r²SCAN+rVV10 gives C8H7BF4O2Si [P-1] a nearest-neighbour bond length d(H–O) of 0.98 Å, a nearest-neighbour bond length d(H–C) of 1.09 Å, a nearest-neighbour bond length d(C–F) of 1.33 Å, a nearest-neighbour bond length d(B–O) of 1.34 Å, a C–C nearest-neighbor distance of 1.38 Å and a nearest-neighbour bond length d(Si–O) of 1.69 Å.

r²SCAN+U gives Ca8Mn5Ti3O24 [P4/mmm] a formation energy from the elements of -2.83 eV atom⁻¹.

DFT (r2SCAN) predicts that SrLa2Pd9 [R-3m] has a volume of 19.3 Å³/atom.

DFT (r2SCAN) predicts that Ca2Ru2CAs2 [C2/m] has an As NQCC (absolute value) of 53.0 MHz and a highest ν_NQR(As) of 28.3 MHz.

r²SCAN+rVV10 shifted to the HSE06 gap predicts that C14H10CoN6O4 [Cc] has an optical absorption edge at 1 μm⁻¹ (direct transitions only) of 4.10 eV, a calculated absorption onset relative to the band gap of 0.01 eV, an optical absorption edge at 10 μm⁻¹ (direct transitions only) of 5.48 eV, a direct contribution to the absorption coefficient at 589 nm of 0.00 per μm and an ideal solar conversion efficiency of a 0.5 micron thick PV cell without phonon-assisted absorption of 0.0 %.

DFT (r2SCAN) gives YCu2Sn2 [P4/nmm] a density ρ of 7.44 g/cm3.

DFT (r2SCAN) predicts that Pd4Au5 [Immm] has an imaginary dielectric function ε_2 (interband only) at 3 eV of 10 and an imaginary dielectric function ε_2 (interband only) at 5 eV of 5.0.

DFT (r2SCAN) gives Sc6OsO12 [R-3] an energy offset ΔE to the next same-spin valence band of 0.14 eV.

DFT (r2SCAN) predicts that Ti4Mn3Ga [P4/mmm] has a CIELAB lightness L* of 79, a CIELAB red-green coordinate a* of -1, a colour coordinate b* of 0.00 and a CIELAB chroma of 1.

r²SCAN+rVV10 gives La3CuSnSe7 [P6_3] a valence-band separation E_v1 − E_v2 of 0.00 eV.

DFT (r2SCAN) predicts that CoIrGaAl [F-43m] has a volume-normalized absorption cross section of a small nanosphere in water (400–700 nm) of 17 μm²/μm³ and a volume-normalized absorption cross section of a small nanosphere in water (700–1350 nm) of 5.8 μm²/μm³.

DFT (r2SCAN) gives ordered K0.75Li0.25Si [Pnma] an average net Bader charge per K atom of 0.77 e, an average net Bader charge per Li atom of 0.86 e and an average net Bader charge per Si atom of -0.79 e.

DFT (r2SCAN) predicts that VAl5 [P6_322] has a bulk modulus B_0 of 104 GPa.

DFT (r2SCAN) gives Y4GaAsSe2 [P2/m] an E_F-referenced center of mass of the occupied As 4s partial DOS of -11.04 eV, a number of electrons in occupied 4p states per As atom of 4.0, an E_F-referenced center of mass of the occupied As 4p partial DOS of -2.90 eV, a number of electrons in occupied 4p states per Se atom of 4.7 and an E_F-referenced center of mass of the occupied Se 4p partial DOS of -4.42 eV.

r²SCAN+rVV10 predicts that PmPuBr5 [P2_1/m] has an electron DOS mass m_de of 2.9 m_e, a conduction band effective density of states N_c at 300 K of 1.3e+20 per cm³, a splitting between the lowest CB and the next like-spin CB of 0.00 eV, a separation between E_c↑ and E_c↓ of 0.38 eV, a m_h* of 8.7 m_e and a m*_DOS,h of 5.2 m_e.

r²SCAN+rVV10 predicts that Sb16S3 [R-3m] has an average net Bader charge per Sb atom of 0.16 e and an average net Bader charge per S atom of -0.85 e.